First-principles data

When a neutral Fe vacancy (site 1 of 3) in Fe5Co6Ge (Immm) (24-atom cell, from the pure elements) is calculated with PBEsol, the formation energy is 1.55 eV.
When Ag2GaAl4 (R-3m) is calculated with r2SCAN, the lattice constant a is 2.971 Å, the lattice constant c is 45.29 Å, the density is 5.661 g/cm³, the mean distance to the nearest neighbour is 2.745 Å and the shortest distance between two atoms is 2.726 Å.
When CdZn₄SeTe₄ (R3m) is calculated with r2SCAN+SOC (remark: doubtful: it includes the strain energy of another functional's geometry), the formation energy is -0.58 eV/atom.
We ran HSE06 on Al_As[0] (site 2 of 4) in Al₇P₃As₄ (R3m) (56 atoms per supercell) (remark: doubtful) and found that its net spin moment of the cell is 0.500 μB and its largest spin moment on one atom is 0.092 μB.
We ran TM on the (001) intermetallic FeCo₂Al₈ surface (Immm) (slab thickness = 15.9 Å) (remark: not the ground state) and found that its density of states within about 0.2 eV of the Fermi level is 0.308 states/eV per atom, its spin polarisation near the Fermi level is 20.41 % and its largest spin moment on one atom is 0.907 μB.
We ran PBEsol on the (110) surface of KCuH2 (C2/m) (4.2 Å film) and found that its surface energy is 0.45 J/m2.
We ran HSE06 on Sc_Au[0] in intermetallic ScAu₄Zn₃ (P4/mmm) (32 atoms per supercell, pure elements as reference) (remark: doubtful: it includes the strain energy of another functional's geometry) and found that its formation energy is 0.12 eV.
We ran SOGGA on the (100) surface of BaZn2Bi2 (I4/mmm) (5.0 Å film) and found that its density of states within about 0.2 eV of the Fermi level is 0.647 states/eV per atom.
We ran HSE06 on Pd_Mg[0] in intermetallic MgPd₄Zn₃ (P4/mmm) (32 atoms per supercell) and found that its density of states within about 0.4 eV of the Fermi level is 0.190 states/eV per atom.
When the (101) intermetallic Ir₂Rh surface (I4/mmm) (slab thickness = 10.5 Å) is calculated with MS0 (remark: doubtful: it includes the strain energy of another functional's geometry), the surface energy is 3.06 J/m2.
When LiBaBiI5Cl (P1) is calculated with PBEsol, the density is 4.877 g/cm³, the mean distance to the nearest neighbour is 2.836 Å, the lattice constant a is 7.176 Å, the lattice constant b is 7.352 Å, the lattice constant c is 7.500 Å and the mean distance from Cl to its 3 nearest neighbours is 2.738 Å.
We ran WC on a (0001) film of Mn2Ga2Sn (about 15 Å thick (on the ordered crystal's own axes)) and found that its magnetic moment is 1.02 μB/atom.
When Pb_Ga in intermetallic Zr₂InGa₂ (P4/mbm) (substitution level 1/12) is calculated with v2-sregTM, the density of states within about 0.4 eV of the Fermi level is 0.529 states/eV per atom.
We ran MEAM (force field) on the (100) intermetallic MnFe₂Ni₃ surface (P4/nmm) (slab thickness = 5.2 Å) and found that its surface energy is 1.99 J/m2.
We ran PBEsol on a (010) film of SrMg5In6 (about 7 Å thick ({110} on the underlying tetragonal axes), with Ga for the outermost In) (remark: doubtful) and found that its density of states within about 0.2 eV of the Fermi level is 0.497 states/eV per atom.
When the (101̄1) intermetallic Au₆AgSn₈ surface (R3̄) (slab thickness = 13.1 Å) is calculated with r2SCAN, the calculated band gap is 0.00 eV.
We ran r2SCAN+SOC on In_Ga (9-fold site) in intermetallic Nb₅Ga₄ (P6₃/mcm) (substitution level 1/16) (remark: doubtful: it includes the strain energy of another functional's geometry) and found that its substitution energy is 1.00 eV.
We ran LDA on MgSn₄ZnO₆ (magnesium tin zinc oxide) (Cm) and found that its hole mass (harmonic mean over directions) is 0.634 m_e.
When Al_Zr[0] (site 2 of 2) in Zr₄AlC₂Sb (P6̄m2) (32 atoms per supercell) is calculated with BEEF-vdW, the density of states within about 0.4 eV of the Fermi level is 0.439 states/eV per atom.
We ran r2SCAN on a neutral Cr-on-As antisite in BaCrNiAs2 (I-4m2) (25-atom cell) (remark: doubtful) and found that its mean outward shift of the defect site's first shell of neighbours is -0.099 Å and its largest shift of a host atom is 0.301 Å.
We ran PBEsol on the (100) surface of RbMnP (rubidium manganese phosphide) (P4/nmm) (slab thickness = 13.4 Å) and found that its calculated band gap is 0.00 eV.
When Li₂PdZnO₄ (lithium palladium zinc oxide) (P2/m) is calculated with PBEsol, the shear modulus (Hill average) is 52.83 GPa, the Young's modulus (Hill average) is 138.0 GPa, the highest zone-centre vibration of the computed cell is 553.9 cm⁻¹, the Poisson's ratio (Hill average) is 0.306, the longitudinal speed of sound in a polycrystal is 5.822 km/s and the transverse speed of sound in a polycrystal is 3.080 km/s.
When Pb₂Sn₂Se₃Te (Pmmm) is calculated with r2SCAN, the lattice constant a is 4.373 Å, the lattice constant b is 6.221 Å and the lattice constant c is 8.740 Å.
When Rb₅SrK₂Zn₄Ge₄ (Cm) (widely separated impurity pair) is calculated with r2SCAN, the lattice constant a is 16.22 Å, the lattice constant b is 11.88 Å, the lattice constant c is 10.78 Å and the shortest distance between the two Sr atoms is 5.941 Å.